PET-OMat-S (machine-learned potential) run on monoclinic V2Se3 (C2/m), neutral selenium monovacancy (v_Se) (site 1 of 3), V-rich limit, 30-atom supercell (remark: doubtful: it includes the strain energy of another functional's geometry) finished: ΔEf = 2.02 eV
r2SCAN run on orthorhombic BeZnTe2 (Pna2_1) finished: formation energy = -0.50 eV atom⁻¹
PBEsol run on La3MnGaS7 (P63) (remark: not the ground state) finished: bulk modulus B0 = 62 GPa
r2SCAN+rVV10 run on orthorhombic Ti3Ta2NbGe4 (Amm2) (remark: doubtful: it includes the strain energy of another functional's geometry) finished: formation energy = -0.63 eV atom⁻¹
MACE-MPA-0 (machine-learned potential) run on tetragonal TaNi6In (P4/mmm), silver replacing nickel (Ag_Ni) (next to 2 In, 8 Ni and 2 Ta), on 1 of 24 sublattice sites finished: substitutional energy = 1.32 eV
r2SCAN+D3(BJ)-ATM run on Mg3Pd (P63cm), neutral Pd vacancy, 24-atom cell, Mg-rich (remark: doubtful: it includes the strain energy of another functional's geometry) finished: ΔEf = 0.80 eV
r2SCAN run on MnFe3PtNi3 (Imm2) finished: electronic density of states near the Fermi level (within about 0.2 eV) = 0.598 states/eV per atom, spin polarisation in the vicinity of the Fermi level = -54.10 %, largest single-site spin moment (m_max) = 3.699 μ_B
r2SCAN run on hexagonal Nb3S4 (P6_3/m), molybdenum replacing niobium (Mo_Nb), on 1 of 12 sublattice sites finished: electronic density of states near the Fermi level (within about 0.4 eV) = 0.362 states/eV per atom
MACE-MPA-0 (machine-learned potential) run on LuAgSn (P63mc), (11-20) surface, 9.2 Å film finished: surface formation energy = 0.98 J/m^2
SOGGA run on Cd4HgTe5 (I-4m2), neutral Cd vacancy (site 2 of 2), 30-atom cell, from the pure elements (remark: doubtful: it includes the strain energy of another functional's geometry) finished: ΔEf = 2.67 eV
r2SCAN+SOC run on trigonal Nb3WAl2C2 (P3m1), silicon replacing carbon (Si_C) (next to 6 Nb), on 1 of 8 sublattice sites (remark: doubtful: it includes the strain energy of another functional's geometry) finished: substitutional energy = 3.68 eV
r2SCAN run on hexagonal Ta3S4 (P6_3/m) finished: electronic density of states near the Fermi level (within about 0.4 eV) = 0.370 states/eV per atom
r2SCAN+rVV10 run on monoclinic Hf2Ti4In3 (C2/m) finished: electronic density of states near the Fermi level (within about 0.4 eV) = 0.873 states/eV per atom
BEEF-vdW run on InGa6P3As4 (R3m), Ge substituting for Ga (site 1 of 6), 1 in 18 (remark: doubtful: it includes the strain energy of another functional's geometry) finished: substitutional energy = 1.40 eV
PBEsol run on tetragonal Mg4Pt5Cu (P4/mmm), neutral boron interstitial (B_i), supercell size: 40 atoms finished: electronic density of states near the Fermi level (within about 0.4 eV) = 0.233 states/eV per atom
PET-OMat-S (machine-learned potential) run on tetragonal CrFe3Ir4 (I4/mmm) finished: C44 = 243.2 GPa, VRH Poisson's ratio = 0.184, vL (polycrystal) = 5.484 km s⁻¹, transverse acoustic velocity vT in polycrystalline form = 3.412 km s⁻¹, Debye temperature from elastic constants = 480.9 K
PET-OMat-S (machine-learned potential) run on Pd3AuBi2Sb6 (R-3), Pb substituting for Bi, 1 in 8 finished: substitutional energy = 0.15 eV
PBEsol run on orthorhombic Ba2CaF6 (Immm) finished: wavenumber of the lowest-lying optical phonon at the Brillouin zone centre (negative if imaginary) = 83.26 cm^-1
HSE06 run on YbF3, (010) film, about 10 Å thick (remark: 4f levels left out) finished: electron affinity = 1.72 eV
vdW-DF3-opt1 run on orthorhombic Zr2Ta2MoC5 (Imm2), (010) surface, 9.0 Å thick finished: electron work function = 3.76 eV
r2SCAN run on tetragonal Ti2Al3 (I4/mmm), (100) surface, 5.6 Å thick finished: electron work function = 3.59 eV
HSE06 run on La5PdCu2 (Fmmm), neutral Cu-on-Pd antisite, 32-atom cell, from the pure elements (remark: doubtful: it includes the strain energy of another functional's geometry) finished: ΔEf = 1.59 eV
r2SCAN run on rhombohedral PtPdAgB (R3m), (11-20) surface, 9.2 Å thick finished: calculated band-gap energy = 0.00 eV
vdW-DF-cx run on monoclinic Ti3AlC (C2/m) finished: electronic density of states near the Fermi level (within about 0.4 eV) = 0.683 states/eV per atom